formula, symmetry, system, method, remark, result
an O vacancy near the interface of HfO2 on Si(001), -, "2.7 Å into the amorphous HfO2 from interface 1, the upper (001) face of Si against HfO2, total charge +2, reaction: H in the O vacancy + H on a nearby anion → the vacancy + H2", HSE06 + transition-state theory with a kT/h prefactor, one path at one site in one model; not checked against measurements, log10 of the zero-point-energy-corrected forward reaction frequency in Hz (s⁻¹) at 125 °C 1.4; log10 of the zero-point-energy-corrected forward reaction frequency in Hz (s⁻¹) at 400 °C 6.3
baddeleyite-type HfO2, -, "H_i-Sc_Hf associate, ground-state configuration in each charge state", hybrid DFT (HSE06), not checked against measurements, "relaxation volume ΔV_rel of the +1 charge state, Fermi energy at the valence band edge 1.2 Å³; charge-state +1 relaxation volume, Fermi level pinned to the conduction band edge 1.3 Å³"
single Co adatom on Ta(110) with Mn in a quarter of its top layer, -, -, DFT (PBEsol), "not checked against measurements; the adatom is partly embedded, or the surface buckles under it; functionals disagree on its spin; the clean slab's structure differs between functionals; the added element's arrangement is assumed", lowest hopping diffusion barrier 1.095 eV; activation energy for adatom exchange with a surface atom 0.277 eV
zinc-blende SiGe, F-43m, "Fe_Si defect, an ordered alloy, charge 0, spin 2, about C3v symmetry, nucleus: Ge with 4 Si at 2.39 to 2.40 Å, 6.06 Å from the atom with the most spin, mean of 6 alike", hybrid DFT (HSE06), -, N↑ − N↓ in the atom's Voronoi cell 0.014 electrons; local s-channel spin population (PAW-sphere projection) 0.002 electrons; p-projected spin magnetization within the atom's PAW sphere 0.007 electrons